Calculated properties

[r2SCAN+rVV10] ordered Cd0.5Zn0.5Te0.25Se0.75 [C2, #5], neutral V_Te, tellurium-rich environment: defect formation energy = 2.73 eV
[DFT (r2SCAN)] Ba1 Cu2 O2 [I4_1/amd, #141], neutral V_O, oxygen-rich environment: defect formation energy = 4.19 eV
[DFT (r2SCAN)] ordered CuGa0.5Al0.5O2 [P-3m1, #164], neutral V_Cu, copper-rich environment: defect formation energy = 1.07 eV
[r2SCAN+rVV10] ordered Ga0.875Al0.125Sb [F-43m, #216], neutral V_Al, aluminum-rich environment: defect formation energy = 2.21 eV
[DFT (r2SCAN)] HfNb2Si2 [P4/mbm], neutral Si vacancy, Si-rich: defect formation energy = 2.80 eV
[DFT (r2SCAN)] ErMn12 [I-4m2], neutral Mn vacancy, site 8h at 0.25 0.75 0.25, Mn-rich: defect formation energy = 1.52 eV
[r2SCAN+rVV10] gray As [R-3m, #166], neutral V_As, arsenic-rich environment: defect formation energy = 1.32 eV
[DFT (r2SCAN)] Ni1 P1 Sc1 [Pnma, #62], neutral V_Sc, scandium-rich environment: defect formation energy = 3.62 eV